Calculated properties

1. clean Si(001)-(2×1) surface with rebonded SB step edges, reaction SiH4(g) → SiH3* + H* (dissociative adsorption) at two neighbouring rebonded atoms at a step's foot (bare Si and bare Si), 4.73 nm² surface cell: transition-state theory on r2SCAN+rVV10 (remark: this method missed its lab check on barriers; the steps were kept buckled, though a level form with spins is lower in some methods) base-10 logarithm of the rate constant (s⁻¹) at 800 °C, with the adsorbed state as the initial state 11.1, base-10 logarithm of the rate constant (s⁻¹) at 1000 °C, with the adsorbed state as the initial state 11.2